Task: estimate the HSE06 result for Sc substituting for Ir in IrGe4 (space group P3121) (1 in 6).
Answer: DOS within ~0.4 eV of EF 0.250 states/eV per atom

Task: estimate the HSE06 result for neutral aluminum on the yttrium site (Al_Y) (13-fold site) in trigonal yttrium aluminum nitride Y9Al3N2 (space group #164) (28-atom cell).
Answer: DOS within ~0.4 eV of EF 0.539 states/eV per atom

Q: What does HSE06 give for Al substituting for W in W2B (space group I4/mcm) (1 in 16)?
A: The DOS within ~0.4 eV of EF is 0.365 states/eV per atom.

Q: What does r2SCAN give for cubic intermetallic Na19Li12Mg (space group #225)?
A: The DOS within ~0.4 eV of EF is 0.480 states/eV per atom.

Task: estimate the PBEsol result for a neutral Ag-on-Pd antisite (site 1 of 4) in ScPd9Ag2 (space group P4/mmm) (24-atom cell).
Answer: DOS within ~0.4 eV of EF 0.779 states/eV per atom

Task: estimate the r2SCAN result for a neutral Ga vacancy in ZrAuGa2 (space group P4/mmm) (32-atom cell).
Answer: DOS within ~0.4 eV of EF 0.419 states/eV per atom

Q: What does rSCAN give for Hf2PSe (space group R3m)?
A: The DOS within ~0.4 eV of EF is 0.542 states/eV per atom.

Q: What does PBEsol give for a neutral hafnium monovacancy (V_Hf) in tetragonal hafnium zirconium gold germanide HfZrAu2Ge4 (space group #99) (32-atom cell)?
A: The DOS within ~0.4 eV of EF is 0.446 states/eV per atom.

Task: estimate the HSE06 result for hexagonal intermetallic ZrAgCu (space group #187).
Answer: DOS within ~0.4 eV of EF 0.553 states/eV per atom

Q: What does WC give for neutral calcium on the palladium site (Ca_Pd) (4-fold site) in tetragonal calcium platinum palladium silicide Ca2PtPd3Si4 (space group #115) (40-atom cell)?
A: The DOS within ~0.4 eV of EF is 0.430 states/eV per atom.

Q: What does rVV10 give for arsenic substituting for selenium (As_Se) (next to 3 Ta) in trigonal TaMoS3Se (space group #156) (1 in 6)?
A: The DOS within ~0.4 eV of EF is 0.405 states/eV per atom.

Task: estimate the rev-vdW-DF2 result for orthorhombic intermetallic Sr2Au3Ga (space group #25).
Answer: DOS within ~0.4 eV of EF 0.513 states/eV per atom